First-principles data

Crystal; System; Functional; Remark; Result
CHOH adsorbed on Al/Cu-terminated θ-CuAl2(101); -; optB88-vdW//rev-vdW-DF2; the same calculation in rev-vdW-DF2 missed its lab check; formation energy (gas-phase references: CH4, H2O, H2) 1.74 eV
CH3O adsorbed on the MeCp-precovered Ir(211) surface (1.6 MeCp/nm²); 1.82 nm² surface supercell; RPBE//rev-vdW-DF2; the same calculation in rev-vdW-DF2 missed its lab check on clean surfaces; formation energy (gas-phase references: CH4, H2O, H2) 1.18 eV
OH* on Rh(111) with C5H5 preadsorbed at 1.3 nm⁻²; 1.57 nm² surface supercell; r²SCAN+rVV10//rev-vdW-DF2; "the same calculation in rev-vdW-DF2 missed its lab check on clean surfaces; the slab's lower magnetic state isn't used"; ΔE_form (ref. H2O(g) and H2(g)) -0.15 eV